When Si3H8/CoSi2(111) (Si-terminated) is calculated with rev-vdW-DF2 (remark: this method missed its lab check; an adsorbed state has a lower form, perhaps behind a barrier), the adsorption energy (negative if bound) is -0.52 eV and the formation energy (against SiH4(g) and H2(g)) is -0.36 eV.
We ran r2SCAN+rVV10 on wurtzite-structure ZnO with an overall cation-site Mg fraction of 25% and the dopants placed only in every other basal plane (stress-free, Zn36Mg12O48 cell) (remark: not checked against measurements) and found that its longitudinal sound speed along c at open circuit is 6.76 km/s.
When MoCl5 adsorbed on a full inhibitor layer of N,N-dimethylaniline (bound by PhNMe2 → C8H10N* + ½ H2; 2.0 per nm²), less one molecule per cell, on clean tungsten (110) surface (1.48 nm² cell) is calculated with r2SCAN+rVV10, the shortest distance from the molecule's Cl to the surface's W is 2.52 Å, the shortest distance from the molecule's Mo to the surface's W is 2.53 Å, the height of the precursor's Mo above the undisturbed layer's top heavy atom is -1.0 Å and the net Bader charge of the adsorbed molecule is -1.97 e.
When the reaction MoO* → Mo* + O* on Si-terminated Mo5Si3(110) is calculated with RPBE//rev-vdW-DF2 (remark: this method puts whole depositions too far uphill), the reaction energy (each species adsorbed separately) is 0.49 eV.
When a Zn atom (bonded to 4 O; 2.46 Å from the defect) at an O vacancy holding two H (charge +2; as one H on metal and a hydroxyl; the missing O was bonded to 2 In and 1 Zn; nearest metals Zn at 1.9 Å, In at 2.0 Å, In at 2.3 Å, In at 3.2 Å and In at 3.4 Å) in amorphous In-Zn oxide (In:Zn = 1:1) is calculated with r²SCAN (remark: such values missed their lab check; a learned potential made the glass), the quadrupole coupling C_Q of ⁶⁷Zn is -17.1 MHz and the field-gradient asymmetry η is 0.85.
When the reaction O-H* + SiH3(NSi2H6) → O-SiH3* + disilazane (first ligand exchange) on silanol-terminated SiO2(101) in the α-cristobalite structure, αOH = 4.9 OH/nm² (single silanols only) (1.63 nm² cell) is calculated with r2SCAN+rVV10 (remark: not checked against measurements), the adsorption energy before reaction (negative if bound) is -0.51 eV, the reaction energy (from the separated reactants to the separated products) is -0.48 eV, the reaction energy (from the separated reactants to the adsorbed products, before desorption) is -0.92 eV and the desorption energy of the gaseous product is 0.44 eV.
We ran r2SCAN+rVV10 on an inhibitor layer of N,N-dimethylaniline (bound by PhNMe2 → C8H10N* + ½ H2) on bare Ru(0001) (1.57 nm² cell) (remark: this method missed its lab check on layers' densities and losses) and found that its reaction energy per added molecule (from 0 to 0.6 per nm²) is -3.36 eV, its reaction energy per added molecule (from 0.6 to 1.3 per nm²) is -2.82 eV, its reaction energy per added molecule (from 1.3 to 1.9 per nm²) is -1.74 eV and its reaction energy per added molecule (from 1.9 to 2.5 per nm²) is 0.65 eV.
We ran r²SCAN on slip by 1/3[-12-10] on the (10-11) plane in hexagonal osmium (P6_3/mmc) (remark: not checked against measurements) and found that its unstable stacking fault energy (relaxed only along the normal) is 2219 mJ/m², its fraction of the slip at the energy's maximum (relaxed only along the normal) is 0.5 and its greatest restoring stress (relaxed only along the normal) is 29.93 GPa.
We ran rev-vdW-DF2 on Mo(PF2)(PF3) adsorbed on the Mo (110) facet (remark: this method missed its lab check; some starts fell apart, so it may be short-lived) and found that its formation energy (against Mo(s), HF(g), PH3(g) and H2(g)) is -4.82 eV.
When a Ga atom (bonded to 4 O at 1.82 to 1.87 Å) (the lower in coupling of 2 such) in a-InGaZnO4 (low density, 5.24 g/cc) (defect-free, quenched sample 8) is calculated with r²SCAN (remark: such values missed their lab check; a learned potential made the glass), the quadrupole coupling C_Q of ⁷¹Ga is -13.7 MHz and the field-gradient asymmetry η is 0.79.
When gaseous GaOI (name: iodooxogallium) is calculated with CCSD(T)//ωB97X-D3(BJ) (remark: not checked against measurements; probably a little low, as the bonds to iodine come out too short), the vertical electron affinity is 0.82 eV and the anion vertical detachment energy is 2.70 eV.
We ran DFT-LDA on wurtzite Al0.75Sc0.25N alloyed with Hf at 8.33% of the metal sites and C at 8.33% of the non-metal sites (stress-free, one quasi-random Al32Sc12Hf4C4N44 cell) and found that its longitudinal sound speed along c at open circuit is 7.92 km/s.
When an interstitial nitrogen atom in ceria (CeO2) is calculated with HSE (remark: a lower state may be missing; this method missed its lab check on levels), the zero phonon line (hole capture at charge +1) is 1.93 eV, the relaxation energy (hole capture at charge +1) is 1.11 eV, the mean phonon energy (hole capture at charge +1) is 62 meV, the lower bound on the Huang Rhys factor (hole capture at charge +1) is 17.9, the classical barrier to nonradiative capture (hole capture at charge +1) is 0.15 eV and the emission peak if radiative (hole capture at charge +1) is 0.82 eV.
When fluorine at the oxygen position neighboring fluorine at the oxygen position in C-type yttrium oxide (in its lowest form at each charge) is calculated with HSE (remark: the pair may not be bound; not checked against measurements), the relaxation volume (charge +2, Fermi level at the valence band top) is 3.1 Å³, the relaxation volume (charge +2, Fermi level at the conduction band bottom) is 12.3 Å³, the slope of the formation energy with tensile biaxial strain in the (001) plane (charge +2, Fermi level at the valence band top, minimum over orientations) is -39 meV/%, the slope of the formation energy with tensile biaxial strain in the (001) plane (charge +2, Fermi level at the valence band top, maximum over orientations) is -21 meV/%, the slope of the formation energy with tensile strain under uniaxial stress along [110] (charge +2, Fermi level at the valence band top, minimum over orientations) is -21 meV/% and the slope of the formation energy with tensile strain under uniaxial stress along [110] (charge +2, Fermi level at the valence band top, maximum over orientations) is -2 meV/%.
We ran DD-PBE0 on HSE06 geometries on substitutional carbon neighboring substitutional antimony in silicon (charge 0, spin 1/2, about C3v symmetry, nucleus: Si with 4 Si at 2.36 Å, 8.08 Å from the atom with the most spin, mean of 3 alike) (remark: the isotropic part lacks core polarization) and found that its isotropic ²⁹Si hyperfine coupling a is -21.1 MHz and its axial ²⁹Si hyperfine coupling b (A∥ = a + 2b) is -1.14 MHz.
We ran r2SCAN+rVV10 on a parallel bilayer of MoS2 midway between AbA BcB and AbA CaC stacking (sites lettered from the bottom, anions in capitals) (remark: not checked against measurements) and found that its energy relative to AbA BcB stacking is 14.51 meV per unit cell and its interlayer spacing between the facing atomic planes is 3.219 Å.
When the band of the twist of NH2 bonded to Al and N (mixed with the rock of NH2 bonded to Al and N; one mode per cell) at the reacting site after the step N2H4(g) → N2H3* + H* (at two bonded surface atoms (bare Al and bare N)) on clean AlN(10-10) (1.2 nm² cell) is calculated with r2SCAN+rVV10 (remark: the product may have lower forms), the harmonic wavenumber is 1264 cm-1.
When the aqueous conversion of [Cr(SO4)(H2O)5]⁺ (octahedral, quartet, ligand bound by 1 sulfuryl O) to [Cr(SO4)(H2O)4]⁺ (octahedral, quartet, ligand bound by 2 sulfuryl O) (balanced by liquid water; ligand, in any protonation state: sulfate) is calculated with ωB97M-V/SMD//B3LYP-D4 with no outer waters (remark: not checked against measurements), the standard Gibbs energy change at 25 °C is 5.9 kJ/mol.
We ran rev-vdW-DF2 on the surface reaction Al(CH3)2(ads) + TaF5(ads) → Al(CH3)2F(ads) + TaF4(ads) on Al-terminated Al3Ta(110) (remark: this method puts whole depositions too far uphill) and found that its reaction energy (each species adsorbed separately) is -0.76 eV.
We ran PBE0-D3(BJ)/SMD//B3LYP-D4 with no outer waters on the aqueous conversion of [Si(C3H3O4)(OH)3] (tetrahedral, singlet, ligand bound by 1 carboxyl O, protonated at carboxyl O) to [Si(C3H2O4)(OH)2] (tetrahedral, singlet, ligand bound by 2 carboxyl O) (balanced by liquid water; ligand, in any protonation state: malonate) (remark: not checked against measurements) and found that its standard Gibbs energy change at 25 °C is 10.5 kJ/mol.
When Mo-doped polar orthorhombic (Pca2_1) HfO2 with Mo on 12.5% of the cation sites and compensating vacancies on 6.25% of the cation sites (stress-free, one quasi-random Hf26Mo4O64 cell, uniform polarization reversal with the polar and spacer layers swapping roles) is calculated with DFT-LDA (remark: the same calculation in r2SCAN+rVV10 missed its lab check; real films switch at far lower fields), the intrinsic coercive field from the path's steepest slope (forward) is 17.0 MV/cm and the intrinsic coercive field from the path's steepest slope (backward) is 11.1 MV/cm.
We ran ωB97M-V//ωB97X-D3(BJ) on the gas-phase dissociative electron attachment e⁻ + Ta(NtBu)(NMe2)3 → Ta(NMe2)3⁻ + NtBu (remark: not checked against measurements) and found that its thermochemical threshold energy at 0 K is 6.28 eV.
When SiMe3(OMe) adsorbed on amorphous Si2N2O with 1.7 NH2, 3.4 OH and 3.4 NH per nm² (coverage 0.85 per nm², intact) is calculated with ωB97M-V//r2SCAN+rVV10 (remark: not checked against measurements; one small patch, and a learned potential made the glass; the surface is metastable, as it has a lower form), the adsorption energy (negative if bound) is -0.81 eV.
We ran r2SCAN on PBEsol geometries on randomly placed H atoms on C sites in WC (P-6m2) (2.9 per 100 lattice sites, or 6% of the C sites) and found that its rough share of the projected density of states at the Fermi level (on W) is 94 %, its rough share of the projected density of states at the Fermi level (on C) is 6 % and its rough share of the projected density of states at the Fermi level (on H) is 0.0 %.
When the reaction MoCl5 → MoCl4* + Cl* at a full inhibitor layer of acetylacetone (enol) (bound by Hacac → C5H7O2* + ½ H2; 3.4 per nm²) on bare TiN(100) (1.78 nm² cell) is calculated with r2SCAN+rVV10 (remark: not checked against measurements; the adsorbed precursor is ionized, so this holds only at about one per cell), the activation barrier (from the adsorbed state) is 1.01 eV.
We ran r2SCAN on r2SCAN+rVV10 geometries on the reaction Si-Si + HF → Si-F + H-Si of one molecule with one Si-Si bond in Si-rich a-SiN:H with 13 at.% H (Si52N56H16 model) (at one 2.6 Å bond picked for a low transition state, with the attacked Si bonded to 2 N and 2 Si, and the leaving Si to 1 N and 3 Si at angles of 109°, 112° and 126° to the bond) (remark: the same calculation in r2SCAN+rVV10 missed its lab check on reaction energies; the glass is a bond-switching model) and found that its reaction energy (from the free gas and the empty glass, negative if favourable) is -1.51 eV.
When zirconium at the aluminum position in zinc-blende aluminum phosphide (F-43m) (charge +1, no free-carrier scattering, 1e20 defects/cm³, 300 K, relaxation-time approximation) is calculated with PBEsol (partly with r2SCAN force constants) + T-matrix and Boltzmann transport (remark: the same calculation in r2SCAN missed its lab check on dopants that give free carriers; the defect's scattering is probably a little low; from a small supercell, whose images affect the defect strongly), the phonon frequency (below which 50% of the heat is carried) is 3.0 THz and the phonon mean free path (below which 50% of the heat is carried) is 83 nm.
When an O atom (bonded to 3 In; to 3 In and 1 Ga without the defect; 2.21 Å from the defect) at an O vacancy (charge +2; the missing O was bonded to 4 In; nearest metals In at 2.0 Å, In at 2.3 Å, In at 2.4 Å, In at 2.4 Å and Ga at 3.3 Å) in amorphous In-Ga-Zn oxide (In:Ga:Zn = 3:1:2) is calculated with HSE06 on r2SCAN geometries (remark: such values missed their lab check; a learned potential made the glass; includes a lasting rearrangement of the glass), the quadrupole coupling C_Q of ¹⁷O is 4.57 MHz.
We ran harmonic transition-state theory on RPBE//rev-vdW-DF2 on the reaction CH3CH(CH3)NCHCHNC(CH2)CH3* → CH3CH(CH3)NCHCNC(CH2)CH3* + H* on Ni-terminated δ-Ni2Si(100) (axes b < a < c) and found that its log10 of the forward rate constant in s⁻¹ (200 °C) is 13.0, its log10 of the forward rate constant in s⁻¹ (300 °C) is 13.1, its log10 of the forward rate constant in s⁻¹ (400 °C) is 13.1, its log10 of the backward rate constant in s⁻¹ (300 °C, per site at unit coverages) is 7.5 and its log10 of the reaction probability per collision from the gas (300 °C) is -3.3.
We ran rev-vdW-DF2//r2SCAN+rVV10 on the reaction HfCpCl3 → HfCl3* + C5H5* (HfCpCl3 = trichloro(cyclopentadienyl)hafnium) at a full inhibitor layer of aniline (bound by aniline → C6H6N* + ½ H2; 5.4 per nm²), less one molecule per cell, on bare Cu(111) (1.48 nm² cell) (remark: not checked against measurements) and found that its reaction energy (from the separated reactants to the adsorbed products) is 1.75 eV.
When gallium at the carbon position in 4H-silicon carbide (4H polytype, hexagonal (h) C site, charge +2, 3 unpaired electrons, no free-carrier scattering, 1e20 defects/cm³) is calculated with HSE06 (partly with r2SCAN force constants) + T-matrix and Boltzmann transport (remark: the same calculation in r2SCAN missed its lab check on dopants that give free carriers; leaves out scattering by the defect's spin or reorientation; from a small supercell, whose images affect the defect strongly), the mean phonon-defect scattering rate from the mass change alone (2 THz) is 0.34 ns⁻¹, the mean phonon-defect scattering rate from the mass change alone (3 THz) is 2.1 ns⁻¹, the mean phonon-defect scattering rate from the mass change alone (4 THz) is 9.7 ns⁻¹, the mean phonon-defect scattering rate from the mass change alone (6 THz) is 150 ns⁻¹, the mean phonon-defect scattering rate from the mass change alone (8 THz) is 120 ns⁻¹ and the mean phonon-defect scattering rate from the mass change alone (12 THz) is 59 ns⁻¹.
We ran LDA + Landauer transport on the Si-terminated fluorite CoSi2(111) / B20 CoSi(001) junction (listed from the bottom up, matched at 5:3 surface cells, strained by up to 2.5%, each crystal's close-packed rows turned from the last one's by 7°) (remark: the same calculation in r2SCAN missed its lab check on sharp joins of pure metals; an idealized interface; sensitive to the cell, as the crystal has few channels; its magnetic state is unsure) and found that its specific resistance is 22.6 fΩ m², its mean electron reflection probability (incident from the lower CoSi2) is 95.9 %, its mean electron reflection probability (incident from the upper CoSi) is 60.2 % and its Landauer conductance per area is 0.03455 ×10¹⁵ S/m².